According to r2SCAN+rVV10//rev-vdW-DF2, solid Au2(C10H17N2)2 (C10H17N2 has SMILES CC1(C)CC2CC(C)(C)[N-]C2=N1) (Pbca molecular crystal, 4 f.u. per primitive cell) (remark: the same calculation in rev-vdW-DF2 missed its lab check on differences between like compounds; melting and decomposition are ignored) has a log10 vapour pressure (Pa) at 25 °C of -12.4, a log10 vapour pressure (Pa) at 250 °C of 0.1, a log10 vapour pressure (Pa) at 300 °C of 1.5, a log10 vapour pressure (Pa) at 350 °C of 2.7 and a sublimation temperature T_sub at a vapour pressure of 1 mmHg of 597 K. At the r2SCAN level, C_i near SiO2/4H-SiC on the polar (0001) and (0001̄) faces (model 3) (1.5 Å into the 4H-SiC from interface 1, the Si face, (0001), of 4H-SiC against SiO2, bonded to 2 C + 1 Si at charge +2, bonded to 1 C + 3 Si at charge -2, Fermi level at the VBM of 4H-SiC, against graphite) (remark: one site in one model; not checked against measurements) shows an E^f (q = +2) of 3.55 eV and an E^f (q = 0) of 4.37 eV.